Calculated properties

Crystal & Symmetry & Theory & Net moment [μB per atom] \\
\hline
NbSiTe & #129 & r2SCAN+rVV10 & 0.00 \\